DFT results

DD-PBE0 on HSE06 geometries gives a Ti substitutional on B in cubic BN (-1 charge state, spin-1, nearly tetrahedral (T_d)) a summed spin population Σρ(B) of 0.18 electrons, a summed spin population Σρ(N) of 0.25 electrons and a summed spin population Σρ(Ti) of 1.57 electrons.